Computed values

As on Ga's site in β-Ga2O3 (C2/m) (charge +1, spin 1/2, on the Ga site with 4 O at a mean 1.84 Å, about Cs symmetry) was studied in DD-PBE0 on HSE06 geometries (remark: this charge is never the stable one), where its sum of As atomic spin populations equals 0.32 electrons, its sum of Ga atomic spin populations equals 0.04 electrons and its sum of O atomic spin populations equals 0.64 electrons.
Within PBEsol on HSE06 geometries, the tungsten interstitial (W$_{\mathrm{i}}$) in cubic gallium monoarsenide (S = 1/2 center, net charge +1, symmetry ~C3v) is found to have a sum of As atomic spin populations of 0.28 electrons, a sum of Ga atomic spin populations of 0.11 electrons and a sum of W atomic spin populations of 0.61 electrons.